DFT results

Formula & Symmetry & System & Functional & Electron affinity [eV] \\
\hline
InRhBr6 & C2 & isolated sheet, 2 layers thick & vdW-DF-cx & 4.79 \\